Simulation summary

Task: estimate the DFT (r2SCAN) result for rhombohedral BiNiO3 in R3c, rhombohedral (ferromagnetic) (remark: doubtful).
Answer: magnetic moment 0.20 Bohr magnetons per atom